Compound; Case; Method; Remark; Result
gaseous AsCl(NHtBu); name: (tert-butylamido)chloroarsenic; ωB97M-V//ωB97X-D3(BJ); not checked against measurements; electron affinity E(optimized neutral) − E(optimized anion) 1.44 eV
bare amorphous Al2O3; "C atom (bonded to 3 H and Al; one of 2 alike) of intact adsorbed AlMe2Cl, coverage 0.90 per nm²"; r2SCAN ΔSCF on r2SCAN+rVV10 geometries; "not checked against measurements; one small patch, and a learned potential made the glass; at best metastable, as a reacted form is lower"; "shift in C 1s binding energy from that of C bonded to 3 H and Al in gas-phase dimethylaluminum chloride (DMAC) -1.05 eV; initial-state part of the C 1s shift (relative to C bonded to 3 H and Al in gaseous AlMe2Cl) -0.36 eV; final-state (screening) part of the C 1s shift (relative to C bonded to 3 H and Al in gaseous AlMe2Cl) -0.69 eV"